MgSc2GeO6 (P-6m2) was studied in DFT-HSE06, where its lattice parameter a equals 3.384 angstrom, its cell parameter along the c axis equals 11.23 angstrom, its ρ equals 4.218 g/cm^3 and its mean nearest-neighbour distance equals 1.924 angstrom.